Simulation summary

| Crystal | Case | Functional | Remark | net growth per cycle of ruthenium at a deposition temperature of 100 °C [atoms/nm²] |
|---|---|---|---|---|
| Ru deposition on the (0001) face of Ru via thermal ALD half-cycles of Ru(acac)3 and N₂O | doses: 10 Pa for 2 s then 100 Pa for 10 s, with 5 s purges, acac: acetylacetonate | a mean-field microkinetic model on optB88-vdW//rev-vdW-DF2 (worse than guessing on published processes) | this model missed its lab check; the model has no sink for the precursor's carbon, so any that stays limits growth; no growth of Ru, with solid C favoured; that may be false, as this functional puts deposition too far uphill | 0.00 |